DFT results

## tetragonal LaNiGe$_2$Sn in I4mm, in the unit cell of LaPtGe$_2$Sn
HSE06 results
calculated band-gap energy: 0.0 eV

## trigonal WRuN$_2$ in P3m1
HISS+SOC results
remark: doubtful: it relaxed to a cell whose proportions differ from the given one's by over 8%
calculated band-gap energy: 0.0 eV

## Sn2SeTe in Pmmn, on the lattice of Pb2SeTe
HSE06 results
calculated band-gap energy: 0.0 eV

## Al2GeSe in I-42d, +1% biaxial strain in the (001) plane
HSE06 results
calculated band-gap energy: 1.9 eV

## orthorhombic HAlO$_2$ in Cmc2$_1$
HSE06 results
calculated band-gap energy: 7.3 eV

## InGa2N2As in P3m1, +3.6% biaxial strain in the (10-10) plane
HISS results
calculated band-gap energy: 0.0 eV

## Ag2HgGeTeSSe2 in P1
PBEsol results
calculated band-gap energy: 0.2 eV

## fluorite-type SrCl2 in Fm-3m, -1.6% uniaxial strain along [110]
HISS+SOC results
calculated band-gap energy: 7.3 eV
observed: unstrained SrCl2 (Fm-3m): band gap = 7.5 eV

## trigonal CdLaPt$_2$Al$_2$ in P-3m1
PBEsol results
calculated band-gap energy: 0.0 eV

## rock salt InAs in Fm-3m
HSE06 results
calculated band-gap energy: 0.0 eV
observed: InAs (F-43m): band gap = 0.35 eV (bulk)

## ZrAuAl in F-43m, +2% biaxial strain in the (001) plane
HSE12 results
calculated band-gap energy: 0.8 eV

## monoclinic YTiN$_2$ in C2/m
vdW-DF3-opt1 results
calculated band-gap energy: 0.0 eV

## cubic BaSrCdMoO$_6$ in F-43m
HSE06 results
calculated band-gap energy: 3.7 eV

## In3Al2AsSb4 in R3m, -0.5% biaxial strain in the (0001) plane
B1WC results
calculated band-gap energy: 0.4 eV

## Rb2KNbO4 in I-42m
HSE06 results
calculated band-gap energy: 4.7 eV

## AlTaO4 in Cmmm, on the lattice of GaTaO4
WC results
calculated band-gap energy: 1.9 eV

## tetragonal Sb$_4$GaNAs$_4$ in I-4
HSE06 results
calculated band-gap energy: 0.0 eV

## trigonal GaAl$_3$Sb$_4$ in P3m1
DD-PBE0 results
calculated band-gap energy: 0.9 eV

## hexagonal VCu$_2$ in P6/mmm
LDA results
calculated band-gap energy: 0.0 eV

## tetragonal Au$_3$AgZn$_2$ in P4/mmm
HSE06 results
remark: doubtful: it relaxed to a cell whose proportions differ from the given one's by over 8%
calculated band-gap energy: 0.0 eV

## orthorhombic Mg$_2$CdZn$_2$Se$_5$ in Imm2
PBEsol results
calculated band-gap energy: 1.4 eV

## BaAl2Po4 in I422
r2SCAN results
calculated band-gap energy: 1.4 eV

## hexagonal Ta$_2$GeB in P6$_3$/mmc
HSE06 results
calculated band-gap energy: 0.0 eV

## hexagonal MoRhNi in P6$_3$/mmc
HSE06 results
calculated band-gap energy: 0.0 eV